With DFT-r2SCAN, we obtain for CaRhAs (P2₁3, no. 198) an average DOS within approximately ±0.4 eV of the Fermi level of 0.317 states/eV per atom.

Calculations on CePt2Zn3 (P6/mmm) with DFT-r2SCAN yield an average DOS within approximately ±0.4 eV of the Fermi level of 0.951 states/eV per atom, a spin polarization near the Fermi level of 51.50 % and a highest spin moment of any atom of 0.852 μ_B.